Computed values

When RuO2 (ruthenium oxide) (Pa-3, cubic) is calculated with r²SCAN+SOC, the DOS near EF (about ±0.4 eV) is 0.518 states/eV per atom. When In2Ge2Te7 (Fd-3m, cubic) is calculated with GGA-PBEsol, the DOS near EF (about ±0.4 eV) is 0.800 states/eV per atom. When Hf4ZrSe5Te5 (P3m1, trigonal) is calculated with r²SCAN+rVV10, the DOS near EF (about ±0.4 eV) is 0.198 states/eV per atom. We ran HSEsol+SOC on MoWCoNi2Si4 (C2, monoclinic) (C2 chemical order, 100% hetero-pairs) and found that its DOS near EF (about ±0.4 eV) is 0.316 states/eV per atom. When Re2S2TeSe (Imm2, orthorhombic) is calculated with LDA, the DOS near EF (about ±0.4 eV) is 0.135 states/eV per atom. When RuBiO3 (Pm-3m, cubic) (at the lattice parameters of CrBiO3) is calculated with vdW-DF, the DOS near EF (about ±0.4 eV) is 0.766 states/eV per atom. We ran r²SCAN on HfTi3Se8 (C2/m) (at 1.5 GPa) and found that its DOS near EF (about ±0.4 eV) is 0.206 states/eV per atom. We ran HSE06+D3(BJ) on Zr5S2Se4Te4 (P3m1) and found that its DOS near EF (about ±0.4 eV) is 0.150 states/eV per atom.